Within r2SCAN+D4, Ta4SbSe2 [I4/mmm] (remark: the magnetic order is undecided) is found to have a net magnetic moment μ of 0.00 μB/atom. Neutral V_{O} in K3Ni2TaO6 [C2/m] was studied in r2SCAN+U, where its vacancy-induced change in total magnetic moment equals -2 μ_B. Within HSE06, Bi2O2Te [I4/mmm] is found to have a calculated direct band gap of 1.71 eV, a bandgap calculated with spin–orbit coupling (SOC) of 0.06 eV, a volumetric mass density of 9.56 g/cc and an E_hull (compound itself excluded from the hull) of 9 meV atom⁻¹. Within r2SCAN+rVV10, HgAl2SiSe4S2 [P-4] is found to have an atomic volume of 24.2 Å³ per atom. Within r2SCAN+U, Ga2MoO6 [P42/mnm] is found to have an atomic volume of 10.3 Å³ per atom. HgCdAl4Te8 [C2] was studied in HSE06, where its calculated band gap E_g equals 2.09 eV. LiCuO2 [Pmmn] was studied in r2SCAN+U+rVV10, where its volumetric mass density equals 4.57 g/cc and its E_hull (compound itself excluded from the hull) equals 62 meV atom⁻¹. BeAlGe2AsTe [P3m1] was studied in r2SCAN+rVV10, where its atomic volume equals 22.7 Å³ per atom. CsNi20N4 [Cmmm] was studied in r2SCAN (remark: the magnetic order is undecided), where its net magnetic moment μ equals 0.35 μB/atom. Zr5Si4 [Pnma] was studied in r2SCAN, where its compression modulus equals 138 GPa. Within r2SCAN+rVV10, the Ca2SnON2(01-12) surface [P-3m1] is found to have an ionization potential (IP) of 3.86 eV. the Li3IrPd4Cd4In4(111) surface [P-43m] was studied in r2SCAN+rVV10, where its surface energy equals 1.19 J/m2.